Simulation summary

- MgZnSnSiO6 [R3]: DFT (PBE) cell volume per atom 10.6 Å³/atom
- InAlSb2 [P-4m2]: DFT (PBEsol) cell volume per atom 31.8 Å³/atom